* Zn$_{2}$Pd$_{3}$CdMg$_{2}$ (Immm, No. 71): rev-vdW-DF2 average DOS within approximately ±0.2 eV of the Fermi level 0.281 states/eV per atom
* Be2Pb2P3Sb (C2), on the lattice of Be2Sn2P3Sb: r²SCAN average DOS within approximately ±0.2 eV of the Fermi level 0.051 states/eV per atom
* La2Rh3Al (R-3m): optB88-vdW average DOS within approximately ±0.2 eV of the Fermi level 0.407 states/eV per atom
* NaO$_{3}$ (Imm2, No. 44): HSE06 average DOS within approximately ±0.2 eV of the Fermi level 0.216 states/eV per atom, mean carrier speed at the Fermi energy 3.483 10⁵ m/s
* 1T-NbSe$_{2}$ (P$\bar{3}$m1, No. 164): MN12-SX average DOS within approximately ±0.2 eV of the Fermi level 0.492 states/eV per atom, mean carrier speed at the Fermi energy 5.479 10⁵ m/s
* MoTi$_{3}$ (Cmmm, No. 65): MS-PBEl average DOS within approximately ±0.2 eV of the Fermi level 1.413 states/eV per atom
* PbSn$_{2}$Si (P3m1, No. 156), using the Sn$_{2}$GeSi cell parameters: HSE06 average DOS within approximately ±0.2 eV of the Fermi level 0.122 states/eV per atom
* In$_{3}$Pd$_{2}$ (P$\bar{3}$m1, No. 164), -2.4% biaxial strain in (0001), no Poisson relaxation: HSE03 average DOS within approximately ±0.2 eV of the Fermi level 0.237 states/eV per atom